Computed values

Compound	Case	Method	Remark	IR intensity per cell summed over both in-plane directions [km/mol]
OH-terminated α-cristobalite SiO2(101) with 4.9 single Si-OH groups per nm²	band of the Hf-O stretch of OH bonded to Hf (mixed with the bend of OH bonded to Hf; the 3rd highest in wavenumber of 3 such; 2 modes per cell) at the reacting site before the step Hf-O-H* + SiH(NMe2)3 → Hf-O-SiH(NMe2)2* + HNMe2 (earlier: HfCl4 binds at O-H and loses Cl as HCl, then H2O replaces the grafted group's Cl with OH, releasing HCl (three times)), 1.6 nm² surface cell	GGA-PBEsol	not checked against measurements; rough, from few k-points	410